DFT results

Formula  Space group  Case  Method  Remark  Result
gas-phase ligand-exchange reaction MoO2Br2 + BCl3 → MoO2BrCl + BBrCl2  -  -  ωB97M-V//ωB97X-D3(BJ)  not checked against measurements  transition-state enthalpy at 298 K (relative to the separated reactants, singlet path, step 1 of 2) 36.8 kJ/mol
substrate-free Hf0.5Zr0.5O2 film with a thickness of 8 cation layers, cut parallel to the (011) plane of the polar Pca21 crystal  -  polar direction c, Hf/Zr/Hf/Zr plane sequence, per 37 Å² cell the positive face gains 1 Cl⁻ and the negative face an equal number of H⁺  one-shot HSE06 on r2SCAN+rVV10 orbitals and geometries  not checked against measurements; sensitive to the arrangement of H; the k-mesh can miss a band edge  electron affinity (from the bulk band edge, polarization's positive face) 3.75 eV; electron affinity (from the bulk band edge, polarization's negative face) 1.10 eV
Ru(cyclo[C(CH(CH3)2)CHCHC(CH2)CHCH])(tmm) adsorbed on Ru(0001)  -  tmm: trimethylenemethane  rev-vdW-DF2  -  shortest bond from adsorbate Ru to surface Ru 2.33 Å; shortest bond from adsorbate C to surface Ru 2.14 Å; longest Ru-C bond length within the adsorbate 2.22 Å; longest C-C bond length within the adsorbate 1.54 Å
reactant-side complex (gas-phase oxidative addition, Pt(CH3)2 + SiH2Cl2 → Pt(SiH2Cl)(CH3)2Cl)  -  singlet state  ωB97X-D3(BJ)  -  Si-Cl distance (bond that the reaction breaks) 2.06 Å; Si-Cl Mayer bond order (bond that the reaction breaks) 1.15; Pt-Si distance (bond that the reaction forms) 2.29 Å; Pt-Si Mayer bond order (bond that the reaction forms) 0.87; Pt-Cl distance (bond that the reaction forms) 3.35 Å; Pt-Cl Mayer bond order (bond that the reaction forms) 0.04
SiH4 adsorbed on α-cristobalite SiO2(101) with 4.9 NH2 per nm²  -  0.61 intact molecules per nm²  r2SCAN+rVV10  the surface is metastable, as it has a lower form  net Bader charge on the adsorbate 0.00 e; vacuum level shift on adsorption 0.21 eV
H/Si(001)-(2×1) with unrebonded SB-type steps  -  reaction Si2H6(g) + H* → SiH3* + SiH4(g) (exchange with a surface group; the molecule's Si atom gives one of its own H atoms to the leaving group, and takes the surface's) at a surface Si atom at a step's edge, A = 4.73 nm² per surface cell  r2SCAN+rVV10  not checked against measurements  adsorption energy before reaction (negative if bound) -0.29 eV; reaction energy (from the separated reactants to the separated products) -0.13 eV; reaction energy (from the separated reactants to the adsorbed products, before desorption) -0.33 eV; desorption energy of the gaseous product 0.20 eV
In-Ga-Zn oxide (amorphous, 2:1:2 metal atomic ratio)  -  In atom (neighbours O at 2.05, 2.07, 2.13, 2.26, 2.27 and 2.45 Å; nearest metal Ga at 3.07 Å; 3.56 Å from the defect) at an O vacancy holding two H (charge +1; as two H on metals; the missing O was bonded to 3 In and 1 Zn; nearest metals In at 2.0 Å, Zn at 2.1 Å, In at 2.3 Å, In at 2.5 Å and Zn at 3.6 Å)  LAK on r2SCAN geometries  a learned potential made the glass; the structure isn't a minimum in HSE06; the isotropic part lacks core polarization; this form is never the stable one in HSE06  isotropic ¹¹⁵In hyperfine coupling -56.8 MHz; principal ¹¹⁵In hyperfine value (smallest in size) -55.9 MHz; principal ¹¹⁵In hyperfine value (middle in size) -57.0 MHz; principal ¹¹⁵In hyperfine value (largest in size) -57.7 MHz
NbNiSi  Pnma  r²SCAN meta-GGA geometry, axes labelled c, a, b from longest to shortest  HSE06  -  ballistic conductance per area (across the (111) plane) 0.362 ×10¹⁵ S/m²
amorphous InGaZnO4 (cooled at 3 K/ps)  -  O atom (of a hydroxyl; neighbours In at 2.18 Å (which has 5 O), In at 2.26 Å (4 O); H at 0.975 Å; 0.98 Å from the defect) at interstitial H (charge -1; as a hydroxyl; nearest metals Ga at 2.4 Å, In at 2.5 Å, Zn at 2.6 Å, In at 2.6 Å and Ga at 3.5 Å)  LAK on r2SCAN geometries  such values missed their lab check; a learned potential made the glass; metals trap two of the electrons, and in HSE06 such forms are almost never as stable as charge +1; includes a lasting rearrangement of the glass  quadrupole coupling C_Q of ¹⁷O -6.04 MHz; field-gradient asymmetry η 0.66
SiH4 surface species on an WSi2(112) slab (tetragonal, Si-terminated)  -  -  RPBE//rev-vdW-DF2  the same calculation in rev-vdW-DF2 missed its lab check  adsorption energy (negative if bound) 0.10 eV
BPSG with an atomic ratio B:P:Si = 3:2:14 (modeled as Si28B6P4O75)  -  one Ar atom, at one cell's bottleneck, in a ring of 5 Si, 1 B, 1 P and 7 O atoms, centred 2.24 Å from the nearest atom of the undisturbed glass, closest contact Ar to B 2.65 Å, at the transition state  r2SCAN+rVV10  the glass is a bond-switching model  Bader charge of Ar 0.00 e; largest displacement of an atom of the glass 0.55 Å; strain energy of the glass 0.42 eV
AlMe2Cl adsorbed on bare θ-TaN(0001), ending in Ta  -  1.12 intact molecules per nm²  r2SCAN+rVV10 in VASP  this method missed its lab check; counts from the monomer, though the vapour can be largely dimers; the surface is metastable, as it has a lower form; at best metastable, as a reacted form is lower in r2SCAN+rVV10  adsorption energy (negative if bound) -2.67 eV
zinc-blende Ge0.5Si0.5  F-43m  tungsten replacing silicon, ordered structure, neutral charge state, 2 unpaired electrons  r2SCAN + T-matrix and Boltzmann transport  this method missed its lab check; leaves out scattering by the defect's spin or reorientation; the real, disordered material conducts heat much less well  lattice thermal conductivity at 300 K (1e17 defects/cm³) 126 W/(m K); lattice thermal conductivity at 300 K (1e18 defects/cm³) 114 W/(m K); lattice thermal conductivity at 300 K (1e19 defects/cm³) 78.9 W/(m K); lattice thermal conductivity at 300 K (1e20 defects/cm³) 36.0 W/(m K); lattice thermal conductivity at 300 K (1e21 defects/cm³) 12.2 W/(m K)
CoO(acac) adsorbed on Co(0001)  -  acac: acetylacetonate  rev-vdW-DF2  this method missed its lab check  formation energy (against Co(s), CH4(g), H2O(g) and H2(g)) 4.57 eV
copper dialuminide  I4/mcm  Al-rich by 0.2 at.%  PBEsol + transition-state theory with r2SCAN vibrations  the same calculation in r2SCAN missed its lab check on diffusion in compounds; a lower path may exist  Arrhenius activation energy at 300 °C of the net-transport (not tracer) diffusivity of whole formula units (in the basal plane) 2.11 eV; log10 of the net-transport (not tracer) diffusivity of whole formula units in cm²/s at 100 °C (in the basal plane) -28.6; log10 of the net-transport (not tracer) diffusivity of whole formula units in cm²/s at 300 °C (in the basal plane) -18.8; log10 of the net-transport (not tracer) diffusivity of whole formula units in cm²/s at 400 °C (in the basal plane) -16.1
AlN, layered hexagonal, buckling suppressed by constraint, cation-site dopants Mg (16.7%) and Ta (8.33%)  -  film constrained in plane to the (0001) net of the wurtzite phase, equibiaxial strain +1%, alloy modeled by one Al36Mg8Ta4N48 SQS  PBEsol  not checked against measurements  lattice constant a 3.221 Å; lattice constant c 4.380 Å
vapor-phase MoF5(OH) splitting into neutral MoF5 and OH fragments  -  -  ωB97M-V//ωB97X-D3(BJ)  not checked against measurements  bond dissociation energy at 0 K 2.65 eV
Cu2O(100) with 5.6 bridging OH per nm² (a model of copper's native oxide)  -  reaction Mo(C6H6)2 → Mo(C6H6)* + C6H6, 1.43 nm² cell  r2SCAN+rVV10  this method missed its lab check on barriers; a higher saddle may lie on the way; a lower path may exist; an unconfirmed saddle; its electronic state is in doubt  activation barrier (from the adsorbed state) 1.70 eV
clean W(110) surface  -  Mo atom (in MoO2; bonded to 2 O, and to 3 W of the surface) of the adsorbed product of the step MoO2Cl* → MoO2* + Cl* (earlier: MoO2Cl2 dissociates at its bond to Cl), adsorbate coverage of 0.88 per nm²  r2SCAN+rVV10  the product may have lower forms  shortest bond length Mo-O 2.17 Å; longest bond length Mo-O 2.20 Å; shortest bond length Mo-W (to the surface) 2.42 Å; longest bond length Mo-W (to the surface) 2.78 Å; height above the adsorbate-free surface's top heavy atom 1.8 Å
O vacancy near the (11-20)-oriented 4H-SiC/SiO2 interface  -  0.0 Å into the amorphous SiO2 from interface 1, total charge 0, reaction: Si-Si + H2O → Si-OH + H-Si  HISS  one path at one site in one model; an end point may not be fully relaxed; may include a change elsewhere in the stack; not checked against measurements  energy of the transition state relative to the neutral site alone and H2O in the gas 1.79 eV; energy of the final state relative to the neutral site alone and H2O in the gas -0.04 eV
pristine β-Si3N4(0001)  -  Cl atom (bonded to Hf) of intact adsorbed HfCl4, adsorbate coverage of 0.67 per nm²  PBEsol ΔSCF on r2SCAN+rVV10 geometries  not checked against measurements; the surface is metastable, as it has a lower form; partly dissociated, with a bond stretched by over 18%  core-level Cl 2p3/2 binding-energy shift (relative to Cl bonded to Hf in gaseous HfCl4) -2.28 eV
gas-phase addition reaction of MoO2Br2 with H2 giving MoH(O)(OH)Br2  -  -  CCSD(T)//ωB97X-D3(BJ)  not checked against measurements  reaction enthalpy at 298 K 61.7 kJ/mol
CuAu-type LiBi  -  -  r2SCAN with spin–orbit coupling + Boltzmann transport  the same calculation in r2SCAN missed its lab check  phonon-limited resistivity at 673 K (along a) 34.5 μΩ cm; phonon-limited resistivity at 673 K (along c) 92.8 μΩ cm; phonon-limited resistivity at 673 K (averaged over directions) 43.6 μΩ cm
F atom elimination upon electron attachment to isolated CH2FCF3 yielding CH2FCF2⁻ as fragments held weakly together  -  parent molecule: 1,1,1,2-tetrafluoroethane  ωB97M-V//ωB97X-D3(BJ)  not checked against measurements  thermochemical threshold energy at 0 K 3.19 eV
gas-phase negative ion formation via e⁻ + RuHCl → RuH⁻ + Cl  -  -  ωB97M-V//ωB97X-D3(BJ)  not checked against measurements; a ground state's spin is unsure; spin-contaminated  thermochemical threshold energy at 0 K 2.79 eV
the gas-phase dissociative ionization e⁻ + SnH3(CF3) → SnH3 + CF3⁺ + 2 e⁻  -  -  B2GP-PLYP-D3(BJ)//ωB97X-D3(BJ)  not checked against measurements  thermochemical threshold energy at 0 K 11.88 eV
c-diindium trioxide  -  carbon–nitrogen defect pair (C_O–N_O), charge +3, C1 symmetry, local vibrational mode: the highest of 7, shared by the defect's C and N  r2SCAN  its lab check passed, but had no case like this  isotope shift of the harmonic wavenumber (¹⁵N in place of ¹⁴N at the defect's N) -15.7 cm-1; isotope shift of the harmonic wavenumber (¹³C in place of ¹²C at the defect's C) -39.3 cm-1
In-Ga-Zn oxide (amorphous, 1:1:2 metal atomic ratio)  -  Zn atom (bonded to 4 O; 3.43 Å from the defect) at an O vacancy holding one H (charge -1; as H on metal; the missing O was bonded to 2 Ga and 1 Zn; nearest metals In at 1.8 Å, Zn at 2.1 Å, Ga at 2.7 Å, In at 3.0 Å and Ga at 3.1 Å)  r2SCAN  such values missed their lab check; a learned potential made the glass; it may ionize in a larger cell; metals trap two of the electrons, and in HSE06 such forms are almost never as stable as charge +1; the sign means little, as η is near 1  quadrupole coupling C_Q of ⁶⁷Zn -15.9 MHz; field-gradient asymmetry η 0.94
wurtzite ZnO  P63mc  N on O's site next to a vacancy of Zn, in its lowest form at each charge  DD-r2SCAN  not checked against measurements  transition level above valence band (+1/-2) 2.16 eV; pressure coefficient of the transition level's height above the valence band (+1/-2) -21 meV/GPa; pressure coefficient of the transition level's depth below the conduction band (+1/-2) 37 meV/GPa
breaking of the Ge-Si bond in a cluster model of SiGe, Ge(SiH3)(OH)2-SiH3, on reaction with F⁻ in the aqueous phase  -  associative pathway, 2 additional explicit waters, etchant concentration 1 mol/L  LC-ωPBE-D3(BJ)/SMD//B3LYP-D4  this method missed its lab check  Gibbs energy of the product complex relative to the separated reactants (25 °C) -4.8 kJ/mol
bare NiAl (110) substrate  -  Mo atom (in C5MoO5; bonded to 5 C, and to 2 Ni and 2 Al of the surface) of reacted Mo(CO)6 (split into C5MoO5 (on Al and Ni) and CO (on Ni)), adsorbate coverage of 1.08 per nm²  PBEsol ΔSCF on r2SCAN+rVV10 geometries  not checked against measurements; other products may be lower; less sure for a transition metal in a compound  core-level Mo 3d5/2 binding-energy shift (relative to Mo bonded to 6 C in gaseous hexacarbonylmolybdenum, after adding the adsorbate-free surface's work function) -1.78 eV
gaseous IrF3(NH2)  -  name: amidotrifluoroiridium  ωB97M-V//ωB97X-D3(BJ)  -  electronic energy of the doublet relative to the quartet 0.25 eV